HfZrMoPd [P4mm]
functional: r2SCAN meta-GGA
interband ε2 (3 eV): 19
interband ε2 (5 eV): 11

Ge13Sb13Te32 [P1, triclinic]
functional: r²SCAN+rVV10
theoretical band gap: 0.00 eV

Fe(SeO4)F [P-1]
functional: r²SCAN+U
electron density of states mass: 14 m_e
effective density of conduction states at 300 K: 1.3e+21 per cm³
distance to the next conduction band of its spin: 0.00 eV
hole mass: 4.4 m_e
hole density of states mass: 4.0 m_e
effective density of valence states at 300 K: 2e+20 per cm³

K2AcScTe4 [P2/m]
functional: r²SCAN+rVV10
mean Bader charge (K): 0.79 e
mean Bader charge (Sc): 1.74 e
mean Bader charge (Ac): 1.89 e
mean Bader charge (Te): -1.30 e

Zr10CrSb4As [I422, tetragonal]
functional: r2SCAN meta-GGA
field gradient Vzz (Cr): 5.02 ×10²¹ V/m²
field gradient's asymmetry (Cr): 0.00
quadrupole coupling size (Cr): 18.2 MHz
highest NQR line (Cr): 9.10 MHz
field gradient Vzz (Sb): 12.0 ×10²¹ V/m²
field gradient's asymmetry (Sb): 0.98

TbTmH2Br4 [P-6m2, hexagonal]
functional: r²SCAN+rVV10 shifted to the HSE06 gap
refractive index at long wavelengths: 2.09
electronic permittivity: 4.37
refractive index at 589 nm: 2.15
birefringence at long wavelengths: 0.070
birefringence at 589 nm: 0.084
Abbe number: 26

La8RuPd2C [P2/m, monoclinic]
functional: r2SCAN meta-GGA
colour CIELAB (L*): 76
colour CIELAB (a*): 0.00
colour CIELAB (b*): -1
colour CIELAB (C*): 1

Hf2Pt3Au3 [R32]
functional: r2SCAN meta-GGA
formation energy: -0.76 eV/atom

Sc4NiRu2In [R-3m, rhombohedral]
functional: r2SCAN meta-GGA
electrons per atom (filled shells, Sc 3d): 1.8
band centre from the Fermi level (filled shells, Sc 3d): -2.03 eV
electrons per atom (filled shells, Ni 3d): 8.8
band centre from the Fermi level (filled shells, Ni 3d): -2.07 eV
electrons per atom (filled shells, Ru 4d): 7.5
band centre from the Fermi level (filled shells, Ru 4d): -2.06 eV

TiTaMoRu [P4mm, tetragonal]
functional: r2SCAN meta-GGA
electrons per atom (filled shells, Ti 3d): 2.8
band centre from the Fermi level (filled shells, Ti 3d): -1.84 eV
electrons per atom (filled shells, Ta 5d): 3.8
band centre from the Fermi level (filled shells, Ta 5d): -2.69 eV
electrons per atom (filled shells, Mo 4d): 5.4
band centre from the Fermi level (filled shells, Mo 4d): -1.99 eV

La4Pd5Pt2 [P2/m]
functional: r2SCAN meta-GGA
elastic constant (C11): 140 GPa
elastic constant (C12): 73.4 GPa
elastic constant (C13): 76.4 GPa
elastic constant (C22): 135 GPa
elastic constant (C23): 80.7 GPa
elastic constant (C33): 134 GPa

Gd3InO6 [Cmc2_1, orthorhombic]
functional: HSE06 hybrid DFT
theoretical band gap: 4.01 eV